First-principles data

## reaction 2 Co(s) + SiH4(g) → Co2Si(s) + 2 H2(g)
optB88-vdW//rev-vdW-DF2 results
remark: not checked against measurements
electronic reaction energy: -1.30 eV
reaction free energy with each gas at 1 bar (200 °C): -1.80 eV
reaction free energy with each gas at 1 bar (300 °C): -1.89 eV
reaction free energy with each gas at 1 bar (400 °C): -1.98 eV